Crystal; System; Method; Remark; ¹⁷O C_Q [MHz]
amorphous InGaZnO4; "O atom (bonded to 1 In, 2 Ga and 1 Zn; 3.96 Å from the defect) at interstitial H (charge -1; as H on metal; nearest metals Zn at 1.7 Å, Ga at 1.9 Å, In at 3.0 Å, In at 3.3 Å and Zn at 3.4 Å)"; LAK on r²SCAN geometries; "such values missed their lab check; a learned potential made the glass; usually not the lowest form at this charge"; -2.47